Computed values

Cu (Fm-3m), cleavage through a sheet of La on Cu sites in the (100) plane, 3.92 La per nm² or 1 per 4 primitive cells of the plane, neutral cell, cut between atomic planes 1.79 Å apart
functional: RPBE on rescaled r2SCAN geometries
remark: not checked against measurements
relaxed work of separation W_sep (both surfaces combined): 0.931 J/m²